According to PW91, tetragonal Pb2Sn2Se2TeS (space group P4/mmm, #123) (1/1 superlattice) (remark: doubtful: it includes the strain energy of another functional's geometry) has a formation energy per atom of -0.46 eV/atom. At the PET-MAD-S 1.6 (machine-learned potential) level, tetragonal GaBIn2P4 (space group P-4m2, #115) (2/2 superlattice) shows a formation energy per atom of -0.17 eV/atom. At the DFT-PBEsol level, Ba2AsPBr2 (space group Pc) (4 + 4 superlattice) shows a formation energy per atom of -1.01 eV/atom. According to DFT-r2SCAN, orthorhombic BaSrZrTiO6 (space group Pmm2, #25) (2/2 superlattice) has a formation energy per atom of -3.49 eV/atom. According to r2SCAN+rVV10, a sheet of Ge2Sb2S5 has a formation energy per atom of -0.25 eV/atom. At the DFT-PBE level, BaSrPt2As2 (space group P-6m2) (2 + 2 superlattice) (remark: doubtful: it includes the strain energy of another functional's geometry) shows a formation energy per atom of -0.93 eV/atom. According to DFT (LDA), CaAl2Si2-type BaCd2As2 (remark: doubtful: it includes the strain energy of another functional's geometry) has a formation energy per atom of -0.67 eV/atom. At the MACE-MPA-0 (machine-learned potential) level, Zr2SnSiO8 (space group I-4m2) shows a formation energy per atom of -2.82 eV/atom.